{"formula": "SiO2(101) (α-cristobalite, 4.9 single silanols/nm²)", "case": "band of the bend of OH bonded to Si (mixed with the Si-O stretch of OH bonded to Si; motion of the slab's own bonds; the 3rd highest in wavenumber of 3 such; 3 modes per cell) at the reacting site after the step O-H* + RuCpEt(CO)2 → O-Ru(C5H5)(CO)2* + C2H6, 1.6 nm² supercell", "xc": "r²SCAN+rVV10", "remark": "such values missed their lab check in r2SCAN+rVV10; the product may have lower forms", "harmonic wavenumber (intensity-weighted mean) [cm-1]": 893}